First-principles data

ZrTi$_{2}$AuC (space group P4/mmm) / r2SCAN / ε$_{1}$ at 633 nm: 8.3 / dielectric loss factor ε″ at 633 nm wavelength: 21
Ba$_{3}$AgO (space group C2/m) / r²SCAN+rVV10 / ε$_{1}$ at 633 nm: -3.0 / dielectric loss factor ε″ at 633 nm wavelength: 6.0
CaB$_{6}$ (space group Pm$\bar{3}$m) / r2SCAN / ε$_{1}$ at 633 nm: 10 / dielectric loss factor ε″ at 633 nm wavelength: 0.10
Y$_{2}$Pd$_{7}$Al$_{12}$ (space group P$\bar{6}$) / r2SCAN / ε$_{1}$ at 633 nm: -2.1 / dielectric loss factor ε″ at 633 nm wavelength: 19
Zr$_{2}$ZnAs (space group P2$_{1}$/m) / r2SCAN / ε$_{1}$ at 633 nm: 4.5 / dielectric loss factor ε″ at 633 nm wavelength: 16
Pd$_{5}$CuP (space group P4/mmm) / r2SCAN / ε$_{1}$ at 633 nm: -4.4 / dielectric loss factor ε″ at 633 nm wavelength: 16
YMg$_{4}$Au$_{2}$ (space group P4$_{2}$/mnm) / r2SCAN / ε$_{1}$ at 633 nm: -17 / dielectric loss factor ε″ at 633 nm wavelength: 14
CoPdTe$_{4}$ (space group C2/m) / r²SCAN+rVV10 / ε$_{1}$ at 633 nm: -5.2 / dielectric loss factor ε″ at 633 nm wavelength: 24
SrFeZnGa$_{2}$ (space group P4/mmm) / r2SCAN / ε$_{1}$ at 633 nm: 8.3 / dielectric loss factor ε″ at 633 nm wavelength: 27
CuAu$_{6}$Zn$_{2}$ (space group P4$_{2}$/mnm) / r2SCAN / ε$_{1}$ at 633 nm: -15 / dielectric loss factor ε″ at 633 nm wavelength: 4.6
SrGe$_{5}$ (space group Imma) / r2SCAN / ε$_{1}$ at 633 nm: 6.6 / dielectric loss factor ε″ at 633 nm wavelength: 29
Ca$_{6}$CuGa$_{5}$ (space group Cmmm) / r2SCAN / ε$_{1}$ at 633 nm: -9.0 / dielectric loss factor ε″ at 633 nm wavelength: 11
Ti$_{6}$Sb$_{2}$P (space group P$\bar{6}$2m) / r2SCAN / ε$_{1}$ at 633 nm: -5.6 / dielectric loss factor ε″ at 633 nm wavelength: 18
Y$_{3}$Au$_{4}$Al$_{4}$ (space group Immm) / r2SCAN / ε$_{1}$ at 633 nm: 1.5 / dielectric loss factor ε″ at 633 nm wavelength: 17
Mg$_{2}$Ag$_{3}$Au$_{3}$ (space group Immm) / r2SCAN / ε$_{1}$ at 633 nm: -20 / dielectric loss factor ε″ at 633 nm wavelength: 7.2
CuAuTeSe$_{3}$ (space group P2$_{1}$/m) / r2SCAN / ε$_{1}$ at 633 nm: 7.6 / dielectric loss factor ε″ at 633 nm wavelength: 15
Y$_{2}$Ir$_{3}$PtAl$_{4}$ (space group P$\bar{4}$m2) / r2SCAN / ε$_{1}$ at 633 nm: 0.19 / dielectric loss factor ε″ at 633 nm wavelength: 18
AlRhO$_{2}$ (space group P6$_{3}$/mmc) / r2SCAN / ε$_{1}$ at 633 nm: -4.2 / dielectric loss factor ε″ at 633 nm wavelength: 2.7
Na$_{2}$AuSn$_{3}$ (space group P6$_{3}$/mmc) / r2SCAN / ε$_{1}$ at 633 nm: 20 / dielectric loss factor ε″ at 633 nm wavelength: 29
ZrRhAu2 (space group I4/mmm) / r2SCAN / ε$_{1}$ at 633 nm: 22 / dielectric loss factor ε″ at 633 nm wavelength: 25
Nb2V3Fe (space group P63/mmc) / r2SCAN / ε$_{1}$ at 633 nm: 3.3 / dielectric loss factor ε″ at 633 nm wavelength: 37
LiCo$_{5}$Al$_{6}$ (space group Cmmm) / r2SCAN / ε$_{1}$ at 633 nm: -3.0 / dielectric loss factor ε″ at 633 nm wavelength: 14
Zr3Ir (space group I-42m) / r2SCAN / ε$_{1}$ at 633 nm: -4.4 / dielectric loss factor ε″ at 633 nm wavelength: 23
Heusler Rh$_{2}$MnGe / r2SCAN / ε$_{1}$ at 633 nm: 5.4 / dielectric loss factor ε″ at 633 nm wavelength: 17
Nb5Ru10AlB4 (space group P4/m) / r2SCAN / ε$_{1}$ at 633 nm: 22 / dielectric loss factor ε″ at 633 nm wavelength: 29
LaScZn$_{2}$In$_{2}$ (space group P3m1) / r2SCAN / ε$_{1}$ at 633 nm: -3.0 / dielectric loss factor ε″ at 633 nm wavelength: 21
CoGaSn (space group F$\bar{4}$3m) / r2SCAN / ε$_{1}$ at 633 nm: 3.7 / dielectric loss factor ε″ at 633 nm wavelength: 14
CaInP (space group P4/nmm) / r²SCAN+rVV10 / ε$_{1}$ at 633 nm: 4.3 / dielectric loss factor ε″ at 633 nm wavelength: 8.5
CaLaMg$_{4}$Pt$_{2}$ (space group Amm2) / r2SCAN / ε$_{1}$ at 633 nm: -7.0 / dielectric loss factor ε″ at 633 nm wavelength: 15
Sc$_{3}$Ir$_{2}$In$_{3}$ (space group P$\bar{6}$2m) / r2SCAN / ε$_{1}$ at 633 nm: -2.7 / dielectric loss factor ε″ at 633 nm wavelength: 20
Hf$_{2}$Pd$_{3}$Cu$_{3}$ (space group R32) / r2SCAN / ε$_{1}$ at 633 nm: 12 / dielectric loss factor ε″ at 633 nm wavelength: 27
Sr$_{3}$Zn$_{2}$Ga$_{4}$ (space group C2/m) / r2SCAN / ε$_{1}$ at 633 nm: -8.0 / dielectric loss factor ε″ at 633 nm wavelength: 9.1